Within DFT-PBEsol, a (111) slab of Cu3Au-type Au3Li (11.5 Å thick layer) (remark: doubtful) is found to have a density of states N(E) averaged over approximately EF ± 0.2 eV of 0.399 states/eV per atom.
The (0001) surface of FeCo2 [P-3m1] (6.2 Å film) was studied in DFT-PBE, where its density of states N(E) averaged over approximately EF ± 0.2 eV equals 1.125 states/eV per atom, its spin polarisation of the electronic states near the Fermi level equals -71.28 % and its maximum site-projected spin moment equals 2.557 μ_B.
A (11-20) slab of TaWN2 [P-6m2, no. 187] (8.7 Å thick layer) was studied in DFT-PBE, where its density of states N(E) averaged over approximately EF ± 0.2 eV equals 0.347 states/eV per atom.
Within DFT-PBE, a (11-20) slab of L11 PtPd (9.6 Å thick layer) is found to have a density of states N(E) averaged over approximately EF ± 0.2 eV of 1.859 states/eV per atom.
The (010) surface of Hf2TiCN2 [Imm2] (4.5 Å film) was studied in DFT-PBE, where its density of states N(E) averaged over approximately EF ± 0.2 eV equals 0.473 states/eV per atom.
Within r2SCAN+rVV10, a (11-20) slab of tr6-calcium disilicide (5.8 Å thick layer) is found to have a density of states N(E) averaged over approximately EF ± 0.2 eV of 0.416 states/eV per atom.
Within LDA+SOC, Cu3Sn [P6_3/mmc, no. 194] is found to have a density of states N(E) averaged over approximately EF ± 0.2 eV of 0.256 states/eV per atom.
Within DFT-r2SCAN, the (11-20) surface of TaSi3C4 [P3m1] (4.7 Å film) is found to have a density of states N(E) averaged over approximately EF ± 0.2 eV of 0.111 states/eV per atom.
Within rev-vdW-DF2, a sheet of CuSnO2 [P4mm] (1 layer) (remark: doubtful) is found to have a density of states N(E) averaged over approximately EF ± 0.2 eV of 0.241 states/eV per atom.
A (111) slab of fcc aluminum (16.2 Å thick layer) was studied in DFT-PBE, where its density of states N(E) averaged over approximately EF ± 0.2 eV equals 0.421 states/eV per atom.
A (100) slab of rutile chromium dioxide (11.1 Å thick layer) was studied in vdW-DF-cx, where its density of states N(E) averaged over approximately EF ± 0.2 eV equals 0.354 states/eV per atom, its spin polarisation of the electronic states near the Fermi level equals 99.96 % and its maximum site-projected spin moment equals 2.182 μ_B.
Within DFT-r2SCAN, a (010) slab of TaWMoP3 [Amm2, no. 38] (9.7 Å thick layer) is found to have a density of states N(E) averaged over approximately EF ± 0.2 eV of 0.609 states/eV per atom.
A (110) slab of vanadium [Im-3m, no. 229] (16.7 Å thick layer) was studied in DFT-PBE, where its density of states N(E) averaged over approximately EF ± 0.2 eV equals 1.654 states/eV per atom.
Within optB88-vdW, tungsten [Im-3m, no. 229] is found to have a density of states N(E) averaged over approximately EF ± 0.2 eV of 0.478 states/eV per atom and a mean Fermi speed of 7.946 10⁵ m/s.
Within DFT-PBEsol, nickel monosilicide [Pmmn, no. 59] is found to have a density of states N(E) averaged over approximately EF ± 0.2 eV of 0.273 states/eV per atom and a mean Fermi speed of 5.899 10⁵ m/s.
PtPd5Si3 [Amm2, no. 38] was studied in DFT-PBE, where its density of states N(E) averaged over approximately EF ± 0.2 eV equals 0.209 states/eV per atom, its Hill shear modulus equals 53.02 GPa, its aggregate Young's modulus Y (VRH) equals 145.0 GPa, its νH equals 0.368, its polycrystalline P-wave velocity equals 4.959 km s⁻¹ and its speed of sound (shear waves, polycrystal) equals 2.268 km s⁻¹.